DFT results

When bismuth substituting for selenium in ZnSe is calculated with r2SCAN meta-GGA, the Bader charge of the Bi atom in charge state +1 is -0.10 e, the Bader charge of the Bi atom in charge state 0 is -0.33 e and the Bader charge of the Bi atom in charge state -1 is -0.54 e.